Computed values

H-terminated Si(100)-(2×1), one H per surface dimer atom, reaction HfCp(OMe)3 → Hf(C5H5)(OMe)2* + OMe* (opening one of the surface's Si-Si bonds; HfCp(OMe)3 = (cyclopentadienyl)trimethoxohafnium), surface cell area 1.18 nm² by r2SCAN+rVV10 => length of the new Hf-Si bond in the product 2.70 Å, length of the new O-Si bond in the product 1.68 Å